First-principles data

Formula & System & Functional & Bader charge of Hf (ground state) [e] & Change in the Bader charge of Hf (from the perfect crystal) [e] \\
\hline
monoclinic hafnium oxide & substitutional Zr impurity at the Hf site adjacent to a substitutional La impurity at the Hf site (Zr$_{Hf}$–La$_{Hf}$), charge -1, atom: Hf with 7 O at 2.04 to 2.25 Å, 3.4 Å from the defect & r²SCAN & 2.63 & -0.02 \\